Computed values

When O vacancy in 2H-BaNiO3 (P63/mmc) is calculated with r2SCAN with HSE06 band edges, the number of unpaired electrons (q = +2) is 0.00, the number of unpaired electrons (q = +1) is 1, the number of unpaired electrons (q = 0) is 0.00 and the number of unpaired electrons (q = -1) is 1.